{"formula": "NiCo₂W₃Ti₆", "sg": "Cmmm", "xc": "HSE06", "remark": "doubtful: the cells may be in different spin or electronic states, so their differences needn't come from the stated change", "volume [Å³/atom]": 14.5}
{"formula": "Ga₅InTe₃Se₃", "sg": "Cm", "xc": "r2SCAN+D3(BJ)", "volume [Å³/atom]": 28.5}
{"formula": "Ag₆AsPS₆", "sg": "R3", "xc": "r2SCAN", "volume [Å³/atom]": 21.4}
{"formula": "ZnMgSr₄Sb₂As₂", "sg": "Cm", "xc": "MACE-MPA-0+D3(BJ) (machine-learned potential)", "volume [Å³/atom]": 29.4}
{"formula": "V₂ZrGe₂", "sg": "P4/mbm", "xc": "PBEsol", "volume [Å³/atom]": 15.4}
{"formula": "In₃TlSc₄Se₈", "sg": "R3̄m", "xc": "PBEsol", "volume [Å³/atom]": 24.4}
{"formula": "AsTe₂", "sg": "P3̄m1", "xc": "PET-OMat-S (machine-learned potential)", "volume [Å³/atom]": 28.3}
{"formula": "CuPAs₂", "sg": "I4̄2d", "xc": "r2SCAN", "volume [Å³/atom]": 20.1}
{"formula": "V₂Hf₂C₃N", "sg": "C2/m", "xc": "HSE06", "volume [Å³/atom]": 10.4}
{"formula": "HgAs₂", "sg": "I4₁22", "xc": "PET-OMat-S (machine-learned potential)", "volume [Å³/atom]": 27.7}
{"formula": "VTiZr₂N₄", "sg": "R3m", "xc": "r2SCAN", "volume [Å³/atom]": 10.6}
{"formula": "Co₃Mn₂Si", "sg": "Cmmm", "xc": "r2SCAN", "volume [Å³/atom]": 11.2}
{"formula": "Rh₅V", "sg": "Amm2", "xc": "SevenNet-0 (machine-learned potential)", "volume [Å³/atom]": 14.1}
{"formula": "Sr₂SiF₈", "sg": "C2/m", "xc": "HSE06", "volume [Å³/atom]": 14.4}
{"formula": "NbTi₂Sb", "sg": "P4/mmm", "xc": "MACE-MPA-0 (machine-learned potential)", "volume [Å³/atom]": 18.3}
{"formula": "ZnRu₂W", "sg": "Fm3̄m", "xc": "PBEsol", "volume [Å³/atom]": 13.9}